crystal, space group, system, theory, remark, result
Sn5SiGe8, Cm, -, MACE-MPA-0 (machine-learned potential), -, formation energy 0.1 eV atom⁻¹
La4Pd4ZnSn3, Pm, -, r²SCAN, -, D(E) averaged from about 0.4 eV below to about 0.4 eV above E_F 0.563 states/eV per atom; G_Hill 24.79 GPa; VRH Young's modulus 67.14 GPa; excess enthalpy over a mechanical mixture of Pnma LaPdZn and Pnma LaPdSn 9.257 meV/atom; Poisson's ratio (Voigt–Reuss–Hill average) 0.354; longitudinal wave velocity of the polycrystalline aggregate 3.675 km/s
Nb2W5, R-3m, "(0001) surface, 19.3 Å film", r²SCAN+SOC, -, specific surface energy 3.7 J m-2
FePd2Pt2, Cm, -, HSE06, -, calculated band gap 0.0 eV
HfSe2 (hafnium diselenide), -, nanosheet, PBEsol, -, ionisation energy 5.5 eV
Hf4C3 (10-11), R-3m, 8.5 Å thick, r²SCAN, -, specific surface energy 3.4 J m-2
InGa2AlO6, R-3, -, SevenNet-l3i5 (machine-learned potential), without LO-TO splitting, highest phonon wavenumber at q = 0 (without LO–TO splitting) 669 cm⁻¹
MgCd3S4, P-4m2, "Al dopant on a Mg site (AlMg), site fraction 1/4", PBEsol+D3, -, calculated largest eigenvalue gap in the neighborhood of the Fermi level 1.265 eV; calculated gap between the highest occupied and lowest unoccupied levels 0.000 eV
ZrCu2Zn (110), Fm-3m, 10.8 Å thick, HSE06, -, workfunction 4.0 eV
In8N3P2As3, Pm, -, HSE06, -, calculated gap between the highest occupied and lowest unoccupied levels 0.000 eV
HgAsP (11-20), P3m1, 5.2 Å thick, HISS, doubtful: it includes the strain energy of another functional's geometry, specific surface energy 0.4 J m-2
Rb10CuAuO4Te2, I4/mmm, -, PBEsol+D3(BJ), -, V/N 31 Å³/atom